First-principles data

PBEsol on HSE06 geometries predicts that O replacing N neighboring O replacing N (O$_{N}$–O$_{N}$) in hexagonal boron nitride (at the measured lattice, charge -1, spin 1/2, about C1 symmetry, nucleus: B with 1 O at 1.40 Å and 2 N at 1.46 to 1.50 Å, 2.14 Å from the atom with the most spin) has an a$_{iso}$(¹¹B) of 5.60 MHz, a ¹¹B anisotropic hyperfine constant b (A∥ = a + 2b) of 7.10 MHz, a ¹¹B quadrupolar coupling constant C$_{Q}$ of 3.00 MHz and an atomic spin population (Voronoi partitioning) of 0.108 electrons.